[DFT (r2SCAN)] tetragonal CaCu₉Cd₂ [P4/mbm, no. 127]: ΔHf = -0.08 eV per atom